[r2SCAN on HSE06 geometries] 3C-SiC (space group F-43m), vacancy of C next to a vacancy of Si, 3C polytype, charge +1, spin 3/2, about C3v symmetry, nucleus: C with 4 Si at 1.88 to 1.89 Å, 2.92 Å from the atom with the most spin, mean of 3 alike (remark: a state with opposed spins is lower; not HSE06's ground state; in a test radical the isotropic part was over 25% off the all-electron value): isotropic ¹³C hyperfine coupling constant = 6.80 MHz, b(¹³C) (where A∥ = a + 2b) = 1.65 MHz